Calculated properties

1. CaGaSn (P3m1): DFT (r2SCAN) interband ε2 (3 eV) 18, interband ε2 (5 eV) 6.4
2. MnSO4 (Pnma): r2SCAN+U electron mass (along a) 0.58 m_e, electron mass (along c) 0.61 m_e, electron mass (along b) 0.66 m_e
3. Ga2FeSe4 (I-4): hybrid DFT (HSE06) calculated band gap 2.54 eV
4. NpAgLiCl6 (P-31c): r2SCAN+rVV10 shifted to the HSE06 gap refractive index at long wavelengths 1.90, electronic permittivity 3.60, refractive index at 589 nm 1.96, birefringence at long wavelengths 0.012, birefringence at 589 nm 0.012, Abbe number 17